compound, symmetry, case, method, remark, result, experiment
copper zinc tin selenide (Cu2ZnSnSe4), #121, ε_biax = -1.6% in the (110) plane, PBEsol, -, strain perpendicular to the (110) plane 1.478 %, -
copper chloride (CuCl2), #225, -, r2SCAN+D3(BJ), -, formation energy from the elements -0.23 eV/atom, CuCl2 (C2/m): formation enthalpy -220.1 kJ/mol (298 K)
SbBPAs, #160, -, PET-MAD-S 1.6 (machine-learned potential), -, average volume per atom 19.2 Å³/atom, -
W3MoTe8, P-6m2, +2.4% uniaxial strain along [11-20], PBEsol, doubtful, CBM effective mass 0.49 m0, -
In3AsSb2, #156, -, PBE, -, formation energy from the elements -0.14 eV/atom, -
Zn8S5Se3, P3m1, -, Stillinger-Weber (force field), -, lowest zone-center optical phonon frequency (negative if imaginary) 29.12 cm⁻¹, -
ordered SrZr0.5Ti0.5O3, #87, uniaxially strained by -0.75% along [110], rev-vdW-DF2, -, calculated E_gap 2.63 eV, -
intermetallic TiTaNiAl9, #42, -, PBE, -, formation energy from the elements -0.26 eV/atom, -
AlB3N4, #12, -, optB88-vdW, doubtful: it includes the strain energy of another functional's geometry, formation energy from the elements -1.11 eV/atom, -
Cs2ReCl6, Fm-3m, -, PBEsol, -, hole conductivity effective mass (directional harmonic mean) 2.489 m0; maximum local spin moment 2.286 μ_B, -
silver lithium bismuth antimonide (Ag2Li4BiSb), #129, uniaxially strained by -1% along [100], PBEsol, -, lattice constant c 15.20 Å; calculated density 6.747 g/cm^3; avg. NN distance rNN 2.853 Å; shortest Bi nearest-neighbour distance 2.898 Å; d_max from Bi to its first coordination shell 3.050 Å; strain averaged over the two transverse directions 0.325 %, -
Ga2AlP3, Imm2, -, PBEsol, -, average volume per atom 20.2 Å³/atom, -
ReMoS4, -, "sheet, +1.6% uniaxial strain in its plane, at right angles to a shortest lattice vector", PBE+rVV10L, -, DOS within ~0.2 eV of EF 0.488 states/eV per atom, -
ZrSSe, -, ultrathin sheet, HSE03, -, calculated minimum direct band gap 1.857 eV, -
intermetallic FeCo3, #65, -, WC, -, formation energy from the elements 0.03 eV/atom, -
Nb3ZrCN3, #6, -, PBEsol, -, DOS within ~0.2 eV of EF 0.379 states/eV per atom, -
manganese indium carbide (Mn3InC), #221, cell parameters taken from Ti3InC, PBEsol, -, DOS within ~0.2 eV of EF 0.702 states/eV per atom; degree of spin polarisation around EF -36.76 %; maximum local spin moment 2.898 μ_B, -
BeZnSeTe, #156, "+1.5% biaxial strain parallel to (0001), zero out-of-plane strain", PBE, doubtful, static dielectric constant 9.9, -
NaLaHf2O6, I-42m, -, PBE, doubtful, CBM effective mass 1.44 m0, -
intermetallic Cu6Ir3Pt, #187, pressurized to 8 GPa, PW91, -, DOS within ~0.2 eV of EF 0.899 states/eV per atom, -
GeSi5N8, Pm, "-2.4% biaxial strain in the (001) plane, other dimensions held", PBE, -, calculated E_gap 4.33 eV, -
silver zinc titanium oxide (Ag2ZnTiO4), #164, -, MACE-MPA-0 (machine-learned potential), -, C44 17.73 GPa, -
ordered Ba1.5Sr0.5H3NSe6, #174, pressurized to 8 GPa, PBEsol, -, calculated E_gap 0.00 eV, -
niggliite (PtSn), -, "+2% strain along [1-100], no Poisson relaxation", PBEsol, -, DOS within ~0.2 eV of EF 0.376 states/eV per atom; average electron speed at the Fermi level 9.579 10⁵ m/s; energy relative to the unstrained structure 4.531 meV/atom; applied uniaxial stress (σ > 0 for tension) 3.582 GPa, -